DFT results

| formula | symmetry | system | theory | remark | result |
|---|---|---|---|---|---|
| Pd9Hf2Mg | P4/mmm, no. 123 | Pd_Hf⁰ center, supercell of 24 atoms | PBEsol | - | average DOS within approximately ±0.4 eV of the Fermi level 0.778 states/eV per atom |
| IrCoGa2 | Fm-3m | Fe substituting for Ir, 1 in 8 | PBEsol | doubtful: the cells may be in different spin or electronic states, so their differences needn't come from the stated change | average DOS within approximately ±0.4 eV of the Fermi level 0.472 states/eV per atom; spin polarization near EF 7.24 %; net μ_spin per cell 0.978 μB; maximum spin magnetic moment on a single atom 0.472 μB |
| Al3Pu | Pm-3m, no. 221 | - | TASK | - | average DOS within approximately ±0.4 eV of the Fermi level 0.860 states/eV per atom; maximum spin magnetic moment on a single atom 5.512 μB |
| RuLa2Ca2 | P4/mmm, no. 123 | Ca_La⁰ center, supercell of 30 atoms | WC | - | average DOS within approximately ±0.4 eV of the Fermi level 0.913 states/eV per atom |
| PtCoO2 | R-3m | Ga substituting for Pt, 1 in 7 | r²SCAN+SOC | doubtful | average DOS within approximately ±0.4 eV of the Fermi level 0.192 states/eV per atom |
| Ni3Co3La3As5P | P2, no. 3 | far configuration | r²SCAN+rVV10 | - | average DOS within approximately ±0.4 eV of the Fermi level 0.558 states/eV per atom |
| GaIn6Mg2 | Immm, no. 71 | - | MS-PBEl | - | average DOS within approximately ±0.4 eV of the Fermi level 0.408 states/eV per atom |
| Pt3In8Ga | Pm-3m | - | r2SCAN | - | average DOS within approximately ±0.4 eV of the Fermi level 0.321 states/eV per atom |
| Mg5Ag5Zn2 | C2/m | neutral Ag vacancy (13-fold site), 36-atom cell | r2SCAN | - | average DOS within approximately ±0.4 eV of the Fermi level 0.290 states/eV per atom |
| Sc4PS2 | Cmcm | - | r2SCAN | - | average DOS within approximately ±0.4 eV of the Fermi level 0.562 states/eV per atom |
| Ga3Mg | I4/mmm, no. 139 | Li_Ga center (site 1 of 2), 3.7% Li-doped | r²SCAN+D4 | - | average DOS within approximately ±0.4 eV of the Fermi level 0.341 states/eV per atom |
| ordered HfVSi0.5Ge0.5 | Cmcm, no. 63 | - | r2SCAN | - | average DOS within approximately ±0.4 eV of the Fermi level 0.519 states/eV per atom; ΔE_mix vs. I4/mmm HfVGe and I4/mmm HfVSi 0.719 meV/atom |
| PtRhSr2N | P4/mmm, no. 123 | - | HISS | - | average DOS within approximately ±0.4 eV of the Fermi level 0.197 states/eV per atom |
| Au3Sn3BiSb2 | P1 | - | HSE06 | - | average DOS within approximately ±0.4 eV of the Fermi level 0.354 states/eV per atom |
| Ga4Pt5Ba2 | Fmmm, no. 69 | Al_Ga center, 1/12 substitution | GAM | - | average DOS within approximately ±0.4 eV of the Fermi level 0.408 states/eV per atom |
| NbVSr2O6 | C2/m, no. 12 | - | TM | - | average DOS within approximately ±0.4 eV of the Fermi level 0.308 states/eV per atom; spin polarization near EF 60.36 %; maximum spin magnetic moment on a single atom 1.395 μB |
| AgZn7La2 | Amm2, no. 38 | - | PBEsol | - | average DOS within approximately ±0.4 eV of the Fermi level 0.640 states/eV per atom |
| GaSc3CN | P-3m1, no. 164 | - | HSEsol | - | average DOS within approximately ±0.4 eV of the Fermi level 0.404 states/eV per atom |
| Pt5Mg2As2 | P4/mmm, no. 123 | - | LAK | doubtful: it relaxed to a cell whose proportions differ from the given one's by over 8% | average DOS within approximately ±0.4 eV of the Fermi level 0.351 states/eV per atom |
| LaIr2Ge2 | P4/nmm | neutral Ge vacancy (4-fold site), 30-atom cell | r2SCAN | - | average DOS within approximately ±0.4 eV of the Fermi level 0.520 states/eV per atom |
| ZrHf4N4 | I4/m, no. 87 | Hf_Zr⁰ center, supercell of 36 atoms | PBEsol | - | average DOS within approximately ±0.4 eV of the Fermi level 0.378 states/eV per atom |
| Y4CSeS2 | P2/m, no. 10 | - | r2SCAN | - | average DOS within approximately ±0.4 eV of the Fermi level 0.275 states/eV per atom |
| BiGa2Au9 | P6/mmm, no. 191 | Zn_Ga center, 1/6 substitution | PBEsol | - | average DOS within approximately ±0.4 eV of the Fermi level 0.301 states/eV per atom |
| Ga3NiPt4Y2 | C222, no. 21 | Cd_Ga center (8-fold site), 1/9 substitution | HISS | - | average DOS within approximately ±0.4 eV of the Fermi level 0.347 states/eV per atom |
| Sn5Cu3Au3Pd | Cm, no. 8 | Au_Sn⁰ center (site 2 of 5), supercell of 36 atoms | PBEsol | - | average DOS within approximately ±0.4 eV of the Fermi level 0.403 states/eV per atom |
| BiPt2Se3 | R-3m, no. 166 | V_Bi⁰ center, supercell of 48 atoms | rVV10 | - | average DOS within approximately ±0.4 eV of the Fermi level 0.443 states/eV per atom |
| GaTi2C | R3m, no. 160 | Al_Ga center, 25% Al-doped | PBEsol | - | average DOS within approximately ±0.4 eV of the Fermi level 0.418 states/eV per atom |
| W3NbS6Se2 | P-6m2, no. 187 | - | OFR2 | - | average DOS within approximately ±0.4 eV of the Fermi level 0.226 states/eV per atom |
| AuRu2Y5 | Fmmm, no. 69 | Ag_Au center, 1/4 substitution | optB88-vdW | - | average DOS within approximately ±0.4 eV of the Fermi level 0.811 states/eV per atom |
| ordered RuGe0.5Sn0.5 | P4/mmm, no. 123 | Ru_Sn⁰ center, supercell of 32 atoms | GAM | - | average DOS within approximately ±0.4 eV of the Fermi level 0.495 states/eV per atom |
| SnIrCa | P31m, no. 157 | - | r²SCAN+D3(BJ)+SOC | - | average DOS within approximately ±0.4 eV of the Fermi level 0.483 states/eV per atom |
| ordered Mg2PdGa0.5Al0.5 | P-6m2, no. 187 | Au_Pd center (next to 3 Al and 8 Mg), 1/8 substitution | AM05 | doubtful | average DOS within approximately ±0.4 eV of the Fermi level 0.260 states/eV per atom |